Calculated properties

rev-vdW-DF2 gives the reaction MoH2Cp2* → MoH2(Cp)* + (Cp)* on Si-terminated tetragonal MoSi2(112) precovered with 3.6 N(CH3)2 per nm² (1.65 nm² cell) (remark: a lower path may have been missed; DFT didn't follow the whole path) a TS Mo···C distance (bond cleavage) of 2.29 Å, a TS imaginary mode frequency with a frozen slab (absolute value) of 181 cm-1, a net Bader charge of the adsorbate at the transition state of -0.28 e and a ZPVE correction to the forward barrier height of -0.08 eV. r2SCAN+rVV10 gives CoCp(CO)2 adsorbed on hydroxylated β-Ga2O3(010), with 5.8 terminal OH and 5.8 bridging OH per nm² (0.73 intact molecules per nm²) an adsorbate charge state from Bader charge analysis (net charge, electron gain negative) of 0.00 e and an adsorption-induced vacuum level shift of -0.28 eV. PBEsol on rescaled r2SCAN geometries gives the Mn_Mo–Mn_Mo defect pair in Mo (Im-3m) (periodic simulation cell of 108 sites) (remark: not checked against measurements; the functionals find different magnetic states; only an order of magnitude, with no vibrational entropy) an equilibrium log₁₀[c_pair/(c_1 c_2)] in dilute solution at 100 °C (c_1 and c_2 for unpaired atoms, all concentrations per host atom) of 2.0 and an equilibrium log₁₀[c_pair/(c_1 c_2)] in dilute solution at 400 °C (c_1 and c_2 for unpaired atoms, all concentrations per host atom) of 1.4. binary-encounter-Bethe (BEB) theory on G0W0 levels//ωB97X-D3(BJ) predicts that gaseous In(O2CH) (name: (formato)indium) (remark: not checked against measurements) has a Maxwell-averaged electron ionisation rate coefficient ⟨σv⟩ at T_e = 2 eV of 2.7e-16 m³/s, a Maxwell-averaged electron ionisation rate coefficient ⟨σv⟩ at T_e = 3 eV of 2e-15 m³/s, a Maxwell-averaged electron ionisation rate coefficient ⟨σv⟩ at T_e = 5 eV of 1.2e-14 m³/s and a Maxwell-averaged electron ionisation rate coefficient ⟨σv⟩ at T_e = 10 eV of 6.2e-14 m³/s. ωB97M(2) with measured sublimation enthalpies and rev-vdW-DF2's formation energy of the solid predicts that the reaction 5 Mo(C6H6)2(g) + 3 SiHCl3(g) + 3 H2(g) → Mo5Si3(s) + 10 C6H6(g) + 9 HCl(g) (remark: the same calculation in ωB97M-V missed its lab check) has a heat of reaction at 298 K (ΔH) of -2.86 eV. rev-vdW-DF2 predicts that an ordered monolayer of the carboxylic acid C12H25NO2 (R-COOH → RCOO* + ½ H2, R = 11-aminoundecyl) on uncoated RuAl(110) substrate (coverage 3.99 molecules nm⁻², 1 per surface cell) (remark: not checked against measurements; r2SCAN+rVV10's magnetism here may be an artefact) has a ΔE_rxn per molecule (vs uncoated surface + gas, negative if favourable) of -2.32 eV, a ΔE_rxn per unit area (vs uncoated surface + gas, negative if exothermic) of -9.3 eV/nm² and a WF of the uncoated surface of 4.95 eV. LAK on r2SCAN geometries predicts that an H atom (of a hydroxyl; nearest O at 0.982 and 1.82 Å; its O has Ga at 1.95 Å (which has 5 O), In at 2.12 Å (6 O)) at interstitial H (charge +1; as a hydroxyl; nearest metals Ga at 2.3 Å, Ga at 2.6 Å, In at 2.8 Å, Zn at 2.9 Å and In at 3.0 Å) in InGaZnO4 quenched into the amorphous state at 3 K ps⁻¹ (remark: such values missed their lab check, which had only other elements; a learned potential made the glass; includes a lasting rearrangement of the glass) has a nuclear quadrupole coupling constant C_Q of ²H of 0.241 MHz and an asymmetry parameter η of the electric field gradient tensor of 0.04. LAK on r2SCAN geometries gives an In atom (bonded to 4 O; 3.79 Å from the defect) at an O vacancy (charge 0; the missing O was bonded to 3 In and 1 Zn; nearest metals In at 1.6 Å, In at 2.1 Å, In at 2.4 Å, Zn at 2.7 Å and In at 3.7 Å) in a-InZnO (In:Zn = 2:1) (remark: such values missed their lab check, which had only other elements; a learned potential made the glass; it may ionize in a larger cell; the sign means little, as η is near 1) a ¹¹⁵In quadrupole coupling C_Q (eQV_zz/h) of -250 MHz. hybrid DFT (HSE06) predicts that a near-interface Ge dangling bond with three Ge back-bonds at SiO2/Ge(001) (0.7 Å into the Ge from interface 1, total charge 0, reaction: Ge• + HCl → Ge-Cl + H) (remark: one path at one site in one model; the released atom ends up bonded, not free; an end point may not be fully relaxed; not checked against measurements) has a final-state energy relative to the isolated neutral dangling bond and gas-phase HCl of 0.67 eV. r2SCAN-D4/SMD//B3LYP-D4 with no outer waters and a literature proton hydration energy predicts that the aqueous half-reaction [TiOCl2(OH)(H2O)2]⁻ + e⁻ ⇌ [TiCl2(OH)3(H2O)]²⁻ (remark: the same calculation in ωB97M-V/SMD missed its lab check; the method's mean absolute error on like measurements is 0.26 V) has an E° vs SHE of -1.49 V. BEEF-vdW on rev-vdW-DF2 geometries predicts that an ordered monolayer of the sulfonic acid C18H38O3S (R-SO3H → RSO3* + ½ H2, R = octadecyl) on pristine Ir(111) (coverage 4.49 molecules nm⁻², 2 per surface cell) (remark: not checked against measurements) has a WF of the uncoated surface of 5.72 eV. a mean-field microkinetic model on rev-vdW-DF2 (worse than guessing on published processes) gives thermal ALD of Rh on Rh(100) from Rh(MeCp)(chd), then O2, then H2 (doses: 10 Pa for 2 s then 100 Pa for 10 s then 100 Pa for 10 s, with 5 s purges, chd: 1,3-cyclohexadiene) (remark: this model missed its lab check; the model has no sink for the precursor's carbon, so any that stays limits growth; saturation is unsure, as dense layers rebuild the surface; no growth of Rh; that may be false, as this functional puts deposition too far uphill) a net Rh growth per cycle at 100 °C of 0.078 atoms/nm².